Within DFT-PBE, ordered AlTa0.5Nb0.5O4 [Cm] (-3% (001) biaxial strain, out-of-plane dimension fixed) is found to have a me* of 2.60 m₀.
Within AM05, ordered Sn0.25Ge0.25Si0.5O2 [Pmmm] (uniaxial [010] strain of +1.5%, laterally clamped) is found to have a me* of 0.29 m₀.
Within PBE+D3(BJ), α-sodium disulfide (+2.4% (0001) biaxial strain) is found to have a me* of 0.38 m₀.
Within DFT-PBEsol, Hf3SiO8 [Pmm2] is found to have a me* of 0.52 m₀.
Within DFT-r2SCAN, AgRbCsSbCl6 [F-43m] is found to have a me* of 0.36 m₀.
Within DFT-r2SCAN, AlGaAsP [Pmm2] (-1.2% biaxial strain in the (010) plane) is found to have a me* of 0.36 m₀.
Within DFT-r2SCAN, Sn2LaNaO6 [P4/mmm] is found to have a me* of 0.25 m₀.
zinc metasilicate (ZnSiO3) [Imm2] (+1% (010) biaxial strain) was studied in DFT-PBEsol, where its me* equals 0.32 m₀.
ZnCaCd2Mg2S6 [Cm] was studied in DFT-PBEsol, where its me* equals 0.21 m₀.
Within DFT (LDA), ordered GeS0.5Se0.25Te0.25 [Cm] is found to have a me* of 0.24 m₀.
Within PBE+D3, Zn2CaP2 [P-3m1] (+1.5% (11-20) biaxial strain, out-of-plane dimension fixed) is found to have a me* of 0.33 m₀.
Within DFT-PBEsol, GaVC2 [Cm] (+1.5% biaxial strain in the (001) plane) is found to have a me* of 1.41 m₀.
Within LAK, a sheet of AsSbSTe2 (+1.5% biaxial strain in its plane) is found to have a me* of 0.11 m₀.
ordered Mg0.25Zn0.75S [Cm] was studied in DFT-PBE, where its me* equals 0.19 m₀.
SnMgGe2N4 [Cm] was studied in DFT-r2SCAN, where its me* equals 0.61 m₀.
Al2LuLaO6 [I-42m] was studied in AM05, where its me* equals 0.73 m₀.
ordered In0.25Ga0.5Al0.25Sb [Cm] was studied in mBJ, where its me* equals 0.06 m₀.
SnPtS [P213] (applied [110]–[001] shear of +3.38%) was studied in DFT-PBEsol (remark: doubtful), where its me* equals 1.50 m₀.
In experiments on SiO2 (amorphous), the electron mass is 0.5 m_e (film, tunnelling effective mass, thermally grown thin oxide, Fowler-Nordheim tunnelling). Within GLLB-SC, silicon dioxide (SiO2) [Ima2] (-1.6% (001) biaxial strain) is found to have a me* of 0.66 m₀.
Within PW91, zinc blende aluminium phosphide (in the GaP lattice) is found to have a me* of 0.33 m₀.
Sn2LaKO6 [P4/mmm] (uniaxial strain ∥ [001]: +2%) was studied in PBE+D3, where its me* equals 0.19 m₀.
cubic cesium lead tribromide [Pm-3m] (uniaxial strain ∥ [110]: +2.4%) was studied in DFT-PBE, where its me* equals 0.23 m₀.
InGaAl4N6 [P3m1] (+1.5% biaxial strain in the (0001) plane) was studied in DFT-PBEsol, where its me* equals 0.27 m₀.
Within GLLB-SC, ordered Cd0.5Zn0.5SiO3 [R3] (+3% (0001) biaxial strain) is found to have a me* of 0.35 m₀.